{"compound": "Ba2MnF7", "space_group": "No. 15", "method": "r²SCAN+U", "largest atom-resolved magnetic moment [μ_B]": 3.27, "magnetisation μ0M [T]": 0.00, "energy by which FM order is favored over the best competing order [meV per magnetic atom]": -19}
{"compound": "Mn4C", "space_group": "No. 221", "method": "DFT (r2SCAN)", "largest atom-resolved magnetic moment [μ_B]": 4.33, "magnetisation μ0M [T]": 1.00, "modulus of the electron spin polarization P(EF) [%]": 22, "energy by which FM order is favored over the best competing order [meV per magnetic atom]": -228}
{"compound": "Mn4Be", "space_group": "No. 221", "method": "DFT (r2SCAN)", "largest atom-resolved magnetic moment [μ_B]": 4.59, "magnetisation μ0M [T]": 0.85, "modulus of the electron spin polarization P(EF) [%]": 33, "energy by which FM order is favored over the best competing order [meV per magnetic atom]": -129}
{"compound": "YInN2", "space_group": "No. 160", "method": "DFT (r2SCAN)", "remark": "the magnetic order is undecided", "largest atom-resolved magnetic moment [μ_B]": 0.13, "magnetisation μ0M [T]": 0.01, "modulus of the electron spin polarization P(EF) [%]": 87}
{"compound": "Mn3ReO8", "space_group": "No. 164", "method": "DFT (r2SCAN)", "largest atom-resolved magnetic moment [μ_B]": 3.03, "energy by which FM order is favored over the best competing order [meV per magnetic atom]": -58.2}
{"compound": "Co2NiP", "space_group": "I-4", "method": "r²SCAN+rVV10", "remark": "the magnetic order is undecided", "largest atom-resolved magnetic moment [μ_B]": 1.78, "magnetisation μ0M [T]": 0.31, "modulus of the electron spin polarization P(EF) [%]": 17, "energy by which FM order is favored over the best competing order [meV per magnetic atom]": -3.5}
{"compound": "Fe2Sc2OF10", "space_group": "Fmmm", "method": "r²SCAN+U", "largest atom-resolved magnetic moment [μ_B]": 3.73, "magnetisation μ0M [T]": 0.00, "energy by which FM order is favored over the best competing order [meV per magnetic atom]": -251}
{"compound": "YCoMnF7", "space_group": "No. 62", "method": "r²SCAN+U", "largest atom-resolved magnetic moment [μ_B]": 4.33, "magnetisation μ0M [T]": 0.18, "energy by which FM order is favored over the best competing order [meV per magnetic atom]": -9}
{"compound": "Cu3SnO5", "space_group": "No. 1", "method": "HSE06+D3", "largest atom-resolved magnetic moment [μ_B]": 0.72, "magnetisation μ0M [T]": 0.00, "energy by which FM order is favored over the best competing order [meV per magnetic atom]": -38}
{"compound": "Ta2MoO7", "space_group": "No. 52", "method": "r²SCAN+U+rVV10", "remark": "the magnetic order is undecided", "largest atom-resolved magnetic moment [μ_B]": 1.13, "magnetisation μ0M [T]": 0.20, "energy by which FM order is favored over the best competing order [meV per magnetic atom]": 0.0}
{"compound": "CoSbO2(PO4)", "space_group": "No. 14", "method": "r²SCAN+U+rVV10", "remark": "the magnetic order is undecided", "largest atom-resolved magnetic moment [μ_B]": 2.56, "magnetisation μ0M [T]": 0.34, "energy by which FM order is favored over the best competing order [meV per magnetic atom]": -1}
{"compound": "SrFe2SiO5", "space_group": "C2/c", "method": "r²SCAN+U", "largest atom-resolved magnetic moment [μ_B]": 3.33, "magnetisation μ0M [T]": 0.00, "energy by which FM order is favored over the best competing order [meV per magnetic atom]": -39}
{"compound": "CoFe2In3GaO10", "space_group": "No. 160", "method": "r²SCAN+U", "largest atom-resolved magnetic moment [μ_B]": 3.83, "magnetisation μ0M [T]": 0.00, "energy by which FM order is favored over the best competing order [meV per magnetic atom]": -138}
{"compound": "Cu2Ni2O5", "space_group": "No. 156", "method": "r²SCAN+U", "largest atom-resolved magnetic moment [μ_B]": 1.67, "magnetisation μ0M [T]": 0.22, "modulus of the electron spin polarization P(EF) [%]": 73}
{"compound": "Zn2Nb2Se5", "space_group": "No. 143", "method": "r²SCAN+rVV10", "remark": "the magnetic order is undecided", "largest atom-resolved magnetic moment [μ_B]": 1.52, "magnetisation μ0M [T]": 0.05, "modulus of the electron spin polarization P(EF) [%]": 46, "energy by which FM order is favored over the best competing order [meV per magnetic atom]": 0.0}
{"compound": "Co2ClF3", "space_group": "No. 2", "method": "r²SCAN+U+rVV10", "remark": "the magnetic order is undecided", "largest atom-resolved magnetic moment [μ_B]": 2.63, "magnetisation μ0M [T]": 0.21, "energy by which FM order is favored over the best competing order [meV per magnetic atom]": -9}
{"compound": "SnV2O6", "space_group": "P-31m", "method": "DFT (r2SCAN)", "largest atom-resolved magnetic moment [μ_B]": 0.77, "magnetisation μ0M [T]": 0.25, "modulus of the electron spin polarization P(EF) [%]": 100, "energy by which FM order is favored over the best competing order [meV per magnetic atom]": 19}
{"compound": "MnMoO4", "space_group": "No. 63", "method": "DFT (r2SCAN)", "largest atom-resolved magnetic moment [μ_B]": 4.07, "magnetisation μ0M [T]": 0.00, "energy by which FM order is favored over the best competing order [meV per magnetic atom]": -20.7}
{"compound": "MgMn2Se3", "space_group": "No. 193", "method": "DFT (r2SCAN)", "largest atom-resolved magnetic moment [μ_B]": 4.37, "magnetisation μ0M [T]": 0.00, "energy by which FM order is favored over the best competing order [meV per magnetic atom]": -121}
{"compound": "Ti3CrC", "space_group": "No. 115", "method": "DFT (r2SCAN)", "largest atom-resolved magnetic moment [μ_B]": 2.60, "magnetisation μ0M [T]": 0.00, "modulus of the electron spin polarization P(EF) [%]": 0.00}
{"compound": "FeScSb2O6", "space_group": "No. 71", "method": "r²SCAN+U+rVV10", "largest atom-resolved magnetic moment [μ_B]": 2.94, "magnetisation μ0M [T]": 0.00, "energy by which FM order is favored over the best competing order [meV per magnetic atom]": -57}
{"compound": "Y4MnN5", "space_group": "No. 87", "method": "DFT (r2SCAN)", "remark": "the magnetic order is undecided", "largest atom-resolved magnetic moment [μ_B]": 3.65, "magnetisation μ0M [T]": 0.00, "energy by which FM order is favored over the best competing order [meV per magnetic atom]": 0.0}
{"compound": "Al2TiS4", "space_group": "I-42d", "method": "r²SCAN+rVV10", "largest atom-resolved magnetic moment [μ_B]": 0.67, "magnetisation μ0M [T]": 0.00, "modulus of the electron spin polarization P(EF) [%]": 0.00, "energy by which FM order is favored over the best competing order [meV per magnetic atom]": -4}
{"compound": "Ir2MnGa", "space_group": "No. 123", "method": "DFT (PBEsol)", "largest atom-resolved magnetic moment [μ_B]": 2.57, "magnetisation μ0M [T]": 0.00, "modulus of the electron spin polarization P(EF) [%]": 0.00, "energy by which FM order is favored over the best competing order [meV per magnetic atom]": -235}